Calculated properties

Sc2Ge2S5 (space group P-3m1) by rev-vdW-DF2 → lattice constant a 3.761 angstrom, c-axis lattice parameter 15.18 angstrom, calculated density 3.533 g/cm^3, average nearest-neighbour interatomic distance 2.597 angstrom, average layer-to-layer distance 15.18 angstrom
Ag2TaNbO6 (space group C2) by DFT (PBE) → average volume per atom 16.7 Å³/atom